Calculated properties

formula & space group & case & theory & remark & result \\
\hline
monoclinic ZrTa$_2$WC$_4$ & C2/m & - & PBEsol & - & electronic density of states near the Fermi level (within about 0.4 eV) 0.354 states/eV per atom; Voigt–Reuss–Hill shear modulus 211.2 GPa; modulus of elasticity (Hill average) 520.8 GPa; ν$_{VRH}$ 0.233; isotropic aggregate V$_P$ 6.885 km/s; polycrystalline transverse sound velocity 4.062 km/s \\
hexagonal yttrium disilicide & - & iridium incorporated on the silicon sublattice, with 6.25% iridium & optB88-vdW & - & electronic density of states near the Fermi level (within about 0.4 eV) 0.411 states/eV per atom \\
rhombohedral Y$_2$Ga$_2$Se & R$\bar{3}$m & tellurium incorporated on the selenium sublattice, substituted fraction x = 1/7 & PBEsol & - & electronic density of states near the Fermi level (within about 0.4 eV) 0.246 states/eV per atom \\
CaPd4Ga2Al & R-3m & neutral Pd vacancy (14-fold site), 32-atom cell & r²SCAN-L & - & electronic density of states near the Fermi level (within about 0.4 eV) 0.372 states/eV per atom \\
Ag5AuSn2 & Amm2 & - & PBEsol & doubtful & electronic density of states near the Fermi level (within about 0.4 eV) 0.304 states/eV per atom \\
cubic TaCo$_2$ & Fd$\bar{3}$m & manganese incorporated on the tantalum sublattice, with 25% manganese & PBEsol & - & electronic density of states near the Fermi level (within about 0.4 eV) 1.350 states/eV per atom; spin polarization around the Fermi energy -21.81 %; total spin magnetic moment of the cell 6.946 μ_B; maximum local spin moment 3.049 μ_B \\
rhombohedral V$_2$Ti$_2$MoC$_5$ & R3m & neutral antisite titanium on the vanadium sublattice (site 2 of 2), 40-atom host supercell & HSE06 & doubtful: the cells may differ in a second way, such as a distortion that only some of them made, so their differences needn't come from the stated change & electronic density of states near the Fermi level (within about 0.4 eV) 0.258 states/eV per atom \\
La2Zn2Al3 & P21/m & neutral La vacancy (12-fold site), 28-atom cell & r2SCAN & - & electronic density of states near the Fermi level (within about 0.4 eV) 0.595 states/eV per atom \\